Computed values

formula	symmetry	functional	remark	LiGaS₂–LiGaSe₂ mixing energy (R3m endmembers as reference) [meV/atom]
LiGaSeS	Cm	DFT-r2SCAN	doubtful: it includes the strain energy of another functional's geometry	5.498